First-principles data

According to r²SCAN, TiV2Ni4Pt3 in Cm has a largest atom-resolved magnetic moment of 1.01 μB, a Js of 0.00 T, an absolute spin polarisation at the Fermi level of 0.0 % and an E(lowest non-FM order) − E(FM) of -13.7 meV per magnetic atom.
At the r²SCAN level, ReRu4B5 in Amm2 shows a decomposition energy (negative if stable) of 40 meV atom⁻¹, a cohesive energy of 6.69 eV atom⁻¹ and a DOS at EF of 0.31 per eV per atom.
At the r2SCAN+U level, CdMnO2 in C2/m shows a ΔEf of -1.62 eV atom⁻¹.
At the r²SCAN level, YbPdAl2 in Cmcm (no spin) shows an atomic volume of 19.0 Å^3/atom.